Simulation summary

HSE06 gives a neutral vacancy on the Ba sublattice (V_Ba) (9-fold site) in Ba5Al5P (barium aluminum phosphide) (P-6m2, #187) (44 atoms per supercell) an electronic DOS in a window of about ±0.4 eV centered on the Fermi energy of 0.235 states/eV per atom.